DFT results

Calculations on Ta2O2(Se2O5)(SeO3)2 in Pc (temperature: 300) with PET-MAD, anharmonic (SCPH), static frequency at 300 K, on a structure that the potential relaxed and DFT didn't yield a static-limit frequency of the softest q = 0 optical phonon at 300 K from SCPH with a machine-learned force field of 30 cm^-1.

With r2SCAN, we obtain for Li6MgAl2 in R-3m, #166 a V/N of 17 Å^3/atom.